[r²SCAN+rVV10] B2 NaCl [Pm3̄m]: mass density = 2.39 g cm⁻³, formation energy ΔEcp relative to the most competing phases = 153 meV atom⁻¹, cohesive energy (E_coh) = 3.22 eV/atom; vs measured: NaCl (Fm-3m): cohesive energy = 640 kJ/mol (enthalpy of atomization); NaCl (face-centred cubic, Fm-3m): density = 2.16 g/cm³
[r²SCAN+rVV10] umangite (Cu₃Se₂): mass density = 6.79 g cm⁻³, formation energy ΔEcp relative to the most competing phases = -43 meV atom⁻¹, cohesive energy (E_coh) = 3.74 eV/atom, electronic density of states at the Fermi level N(EF) = 0.79 per eV per atom; vs measured: density = 6.604 g/cm³ (umangite, tetragonal, 298 K, natural mineral)
[r2SCAN] rock-salt EuS: mass density = 6.03 g cm⁻³, formation energy ΔEcp relative to the most competing phases = -540 meV atom⁻¹, cohesive energy (E_coh) = 5.02 eV/atom, electronic density of states at the Fermi level N(EF) = 0.33 per eV per atom; vs measured: density = 5.7 g/cm³ (cubic), cohesive energy = 204.8 kcal/mol (298 K)
[r2SCAN] Au1 Na1 S2 [C2/m]: mass density = 5.17 g cm⁻³, formation energy ΔEcp relative to the most competing phases = 24 meV atom⁻¹, cohesive energy (E_coh) = 3.20 eV/atom
[PBE] O6 Sn3 W1 [R3]: mass density = 5.78 g cm⁻³, formation energy ΔEcp relative to the most competing phases = 194 meV atom⁻¹, cohesive energy (E_coh) = 5.12 eV/atom
[r2SCAN] Cu1 La2 Rb1 S3 Te1 [Cmcm]: mass density = 4.62 g cm⁻³, formation energy ΔEcp relative to the most competing phases = 15 meV atom⁻¹, cohesive energy (E_coh) = 4.78 eV/atom
[r2SCAN] Ba1 Ca1 Nb2 O6 [Imm2]: mass density = 5.78 g cm⁻³, formation energy ΔEcp relative to the most competing phases = 84 meV atom⁻¹, cohesive energy (E_coh) = 6.44 eV/atom, electronic density of states at the Fermi level N(EF) = 0.27 per eV per atom
[r2SCAN] As1 N1 Th1 [I4/mmm]: mass density = 8.42 g cm⁻³, formation energy ΔEcp relative to the most competing phases = 38 meV atom⁻¹, cohesive energy (E_coh) = 6.04 eV/atom, electronic density of states at the Fermi level N(EF) = 0.24 per eV per atom
[r2SCAN] Au1 Ge1 Li1 [F4̄3m]: mass density = 8.46 g cm⁻³, formation energy ΔEcp relative to the most competing phases = 95 meV atom⁻¹, cohesive energy (E_coh) = 3.24 eV/atom, electronic density of states at the Fermi level N(EF) = 0.40 per eV per atom
[r²SCAN+rVV10] BePO2N [Cc]: mass density = 2.84 g cm⁻³, formation energy ΔEcp relative to the most competing phases = -18 meV atom⁻¹, cohesive energy (E_coh) = 5.71 eV/atom
[r2SCAN] C4 N4 Pt1 Zn1 [P4₂/mcm]: mass density = 3.14 g cm⁻³, formation energy ΔEcp relative to the most competing phases = 225 meV atom⁻¹, cohesive energy (E_coh) = 5.58 eV/atom
[r2SCAN] Li2ZnGeO4 [Pmn21]: mass density = 4.19 g cm⁻³, formation energy ΔEcp relative to the most competing phases = -34 meV atom⁻¹, cohesive energy (E_coh) = 4.53 eV/atom